First-principles data

## ordered Fe₃Ge₀.₅Si₀.₅ in #123
r2SCAN results
V/N: 11.6 Å³ per atom

## WMoS8 in P1
the RPA on formation and cohesion (on r2SCAN's orbitals) results
ΔEf^RPA: -0.52 eV per atom
atomisation energy per atom within the random phase approximation (RPA): 4.18 eV per atom

## Nb₂Zn₂Se₅ in #164
r2SCAN+rVV10 results
V/N: 19.8 Å³ per atom

## WV₈Ge in #12
r2SCAN results
ρ_calc: 8.10 g/cm³
cohesion energy: 5.05 eV per atom
electronic density of states at the Fermi level N(EF): 1.06 per eV per atom

## MoZn₂YO₆ in #1
r2SCAN results
largest site-resolved magnetic moment: 0.82 Bohr magnetons
saturation magnetization: 0.02 T
abs((N_↑ − N_↓)/(N_↑ + N_↓)) at EF: 55 %
energy by which FM order is favored over the best competing order: -13 meV per magnetic atom

## Be2PdBr6 in P21/c
optB86b-vdW results
V/N: 26.2 Å³ per atom

## Ru₂Fe₄TaTi₂Ge₃ in #139
r2SCAN results
B0: 209 GPa

## MgAg₂O₂ in #72
r2SCAN results
magnetic moment: 0.00 μB per atom

## Hf3Fe2CuSn3 in P-62m
PBEsol results
largest site-resolved magnetic moment: 1.24 Bohr magnetons
saturation magnetization: 0.00 T
abs((N_↑ − N_↓)/(N_↑ + N_↓)) at EF: 0.00 %
energy by which FM order is favored over the best competing order: -30 meV per magnetic atom

## Nb2Fe3Zn in P63/mmc
r2SCAN+rVV10 results
largest site-resolved magnetic moment: 2.35 Bohr magnetons
saturation magnetization: 0.00 T
abs((N_↑ − N_↓)/(N_↑ + N_↓)) at EF: 0.00 %
energy by which FM order is favored over the best competing order: -53 meV per magnetic atom

## In₂SrGeO₆ in #45
r2SCAN results
ρ_calc: 5.96 g/cm³
decomposition energy (negative if stable): 41 meV/atom
cohesion energy: 4.92 eV per atom

## (202̄1)-oriented BiSc₂Te surface in #194
r2SCAN results
specific surface energy: 0.77 J/m2

## SnInNb₂ in #6
r2SCAN results
magnetic moment: 0.00 μB per atom

## SrCu2Sn2 in P21/m
the learned potential PET-MAD, at its own relaxed structure and not DFT's results
equilibrium volume predicted by a machine-learned interatomic potential: 22.03 Å³ per atom
formation energy from a machine learning potential at its own optimized geometries: -0.363 eV per atom
energy relative to competing phases from a machine-learning potential at its own optimized geometries: 16 meV/atom

## Ru₂CaO₆ in #62
HSE06 results
calculated E_gap: 1.43 eV

## barium monoferrite in #36
r2SCAN+U results
calculated smallest valence-to-conduction band separation at the same k-point: 3.57 eV